First-principles data

amorphous InGaZnO4, O atom (neighbours Zn at 1.89 Å (which has 4 O), Ga at 1.92 Å (4 O), Ga at 2.09 Å (6 O), In at 2.18 Å (6 O)), defect-free, quenched sample 6, 1 eV broadening, energy scale calibrated to ZnO's measured peak / LAK with a full core hole on r2SCAN geometries (remark: not checked against measurements; a learned potential made the glass) / O K-edge σ_abs at peak 1 of 4 1.52 Mb / O K-edge XAS intensity at the top of peak 2 of 4 (as a cross section) 0.81 Mb / σ_peak (O K-edge XAS, peak 3 of 4) 0.55 Mb / O K-edge XAS peak cross-section (peak 4 of 4) 0.41 Mb